Ta2O5 (Pbam), +1% uniaxial strain along [100]
functional: r2SCAN
hole conductivity effective mass (directional harmonic mean): 4.848 mₑ